Computed values

Task: estimate the DFT (r2SCAN) result for tetragonal YHf8Al3 (No. 123) (partner: MgO(001)).
Answer: adhesion energy per unit area on MgO(001) from r2SCAN DFT 1.86 J/m2

Task: estimate the DFT (r2SCAN) result for orthorhombic V5CuB6 (No. 59).
Answer: adhesion energy per unit area on MgO(001) from r2SCAN DFT 1.14 J/m2, interface energy with MgO(001) (r2SCAN) 2.35 J/m2 and r2SCAN ratio of work of adhesion on MgO(001) to work of cohesion 0.24

Task: estimate the DFT (r2SCAN) result for perovskite-type YRh3B (No. 221) (partner: MgO(001)).
Answer: adhesion energy per unit area on MgO(001) from r2SCAN DFT 1.29 J/m2 and r2SCAN ratio of work of adhesion on MgO(001) to work of cohesion 0.29

Task: estimate the DFT (r2SCAN) result for orthorhombic Hf7CuAl (No. 65) (partner: MgO(001)).
Answer: adhesion energy per unit area on MgO(001) from r2SCAN DFT 1.64 J/m2

Q: What does DFT (r2SCAN) give for LaRhSiO (P4/nmm) (partner: MgO(001))?
A: The adhesion energy per unit area on MgO(001) from r2SCAN DFT is 0.94 J/m2.

Q: What does DFT (r2SCAN) give for ScTi3V4Mo4B8C4 (Amm2) (partner: MgO(001))?
A: The adhesion energy per unit area on MgO(001) from r2SCAN DFT is 2.11 J/m2.

Task: estimate the DFT (r2SCAN) result for orthorhombic CoNi3 (No. 51) (partner: MgO(001)).
Answer: adhesion energy per unit area on MgO(001) from r2SCAN DFT 1.70 J/m2 and r2SCAN ratio of work of adhesion on MgO(001) to work of cohesion 0.34

Q: What does DFT (r2SCAN) give for fcc La?
A: The adhesion energy per unit area on MgO(001) from r2SCAN DFT is 0.29 J/m2, the interface energy with MgO(001) (r2SCAN) is 1.51 J/m2 and the r2SCAN ratio of work of adhesion on MgO(001) to work of cohesion is 0.21.